First-principles data

Q: What does r²SCAN+rVV10 give for scandium-doped GaN, rocksalt phase, doping level 50% of cation sites (no applied stress, one SQS realization with cell contents Ga24Sc24N48)?
A: The Ga effective coordination number is 5.9, the average bond length lav of Ga is 2.153 Å, the Sc effective coordination number is 6.0, the average bond length lav of Sc is 2.204 Å, the N effective coordination number is 5.9 and the average bond length lav of N is 2.177 Å.